compound; symmetry; system; experiment; theory; remark; calculated band gap [eV]
dilead trioxide; P21/c; at 12 gigapascals; -; HSE06; -; 1.94
Sr2AuO2Br; R-3m; in the Sr2AuO2Cl lattice; -; r2SCANh; -; 3.56
Ga8TeSe7; P3m1; +1.5% [11-20] uniaxial strain, lateral dimensions fixed; -; HSE06+D3(BJ); -; 1.37
NaBa2SbO; P4/mmm; -; -; rSCAN; doubtful: the gap is so narrow that the bands may be crossed or inverted; 0.10
chalcopyrite copper thiogallate; -; -1.5% (001) biaxial strain; unstrained CuGaS2 (chalcopyrite, I-42d): band gap 2.43 eV (300 K); GW (G0W0@HSE06); -; 2.16
In3GaN4; R-3m; -; -; revTPSS; -; 0.21
NiPt5Cu4Ga2; C2/m; -; -; HSE06; -; 0.00
Ruddlesden-Popper Ba2ZrO4; I4/mmm; +4.5% shear strain between [110] and [001]; -; GLLB-SC; -; 5.92